Computed values

Ba2MgAg3Al4 (P-4m2); r2SCAN; worst-axis resistivity scaling figure of merit ρ0 × λ 29.7 ×10⁻¹⁶ Ω m²
Ti4InGa5 (P4/m); r2SCAN; worst-axis resistivity scaling figure of merit ρ0 × λ 20.5 ×10⁻¹⁶ Ω m²
As2CoTi3Zr3 (P-62m); r2SCAN; worst-axis resistivity scaling figure of merit ρ0 × λ 33.2 ×10⁻¹⁶ Ω m²
NiRhZn3 (Cmcm); r2SCAN; worst-axis resistivity scaling figure of merit ρ0 × λ 19.7 ×10⁻¹⁶ Ω m²
Co2CuNb (P4/mmm); r2SCAN; worst-axis resistivity scaling figure of merit ρ0 × λ 65.1 ×10⁻¹⁶ Ω m²
Ca5GePt2 (I4/mcm); r2SCAN; worst-axis resistivity scaling figure of merit ρ0 × λ 41.9 ×10⁻¹⁶ Ω m²
InRhSc (Cmcm); r2SCAN; worst-axis resistivity scaling figure of merit ρ0 × λ 17.9 ×10⁻¹⁶ Ω m²
La3SSb2 (Fddd); r2SCAN+rVV10; worst-axis resistivity scaling figure of merit ρ0 × λ 39.8 ×10⁻¹⁶ Ω m²
Ba3In4Sr2 (P-3m1); r2SCAN; worst-axis resistivity scaling figure of merit ρ0 × λ 30.4 ×10⁻¹⁶ Ω m²
ZrTiSbP (P-6m2); r2SCAN; worst-axis resistivity scaling figure of merit ρ0 × λ 52.8 ×10⁻¹⁶ Ω m²
WRh3Ir2 (Pmmn); r2SCAN; worst-axis resistivity scaling figure of merit ρ0 × λ 14.8 ×10⁻¹⁶ Ω m²
Ca3Rh2Sn7 (Cmmm); r2SCAN; worst-axis resistivity scaling figure of merit ρ0 × λ 42.4 ×10⁻¹⁶ Ω m²